Calculated properties

Sc₂O₂S [P3̄m1, No. 164] by MACE-MPA-0+D3(BJ) (machine-learned potential) → lowest q = 0 optical phonon frequency ν_opt (minus sign if imaginary) 164.4 cm⁻¹
LiLaSTe [R3̄m, No. 166], under biaxial strain of +1.5% in the (101̄0) plane, other dimensions fixed by SevenNet-0 (machine-learned potential) → energy difference ΔE with respect to the unstrained lattice 3.543 meV/atom, mean biaxial stress (tension positive) 1.306 GPa
Sn2GeSi5 [P3m1] by DFT-HSE06 → lowest q = 0 optical phonon frequency ν_opt (minus sign if imaginary) 50.16 cm⁻¹
Cd₄SbAs₃Br₄ [Cm, No. 8] by MS1 → electron effective mass m* 0.24 m_0
GaPtV [P6̄2m, No. 189] by DFT (LDA) → density of states N(E) averaged over approximately EF ± 0.2 eV 1.118 states/eV per atom, largest local spin magnetic moment μ_spin 0.001 μ_B, DOS spin polarization near EF 23.00 %
orthorhombic perovskite NbKO₃, under biaxial strain of +1.6% in the (010) plane, other dimensions fixed by WC → theoretical band gap 2.1 eV
YLaGeSe [R3m, No. 160] by DFT-PBEsol → directionally averaged resistivity–mean free path product 53.27 10⁻¹⁶ Ω m², ρλ figure of merit for basal-plane transport 45.29 10⁻¹⁶ Ω m², ρλ product along [001] 82.27 10⁻¹⁶ Ω m², Voigt-Reuss-Hill Poisson ratio ν_VRH 0.274, aggregate compressional wave velocity VP 4.402 km/s, isotropic aggregate VS 2.454 km/s
Al₇AuCa₂ [P4mm, No. 99] by DFT-HSE06 → ΔEf -0.4 eV/atom
ZrHfN₂O [I4mm, No. 107], under uniaxial strain of +1.5% in the [110] direction by mBJ → theoretical band gap 2.6 eV
Zn₂CuTa [P4mm, No. 99] by DFT-r2SCAN → V/N 14 Å³ per atom
AlIn₂Hf [I4̄m2, No. 119] by LAK → density of states N(E) averaged over approximately EF ± 0.2 eV 0.314 states/eV per atom, Fermi velocity averaged over the Fermi surface 7.251 10⁵ m/s
InMnGaF6 [P312], +1.5% biaxial strain in the (0001) plane by PBEsol+U → largest local spin magnetic moment μ_spin 4.687 μ_B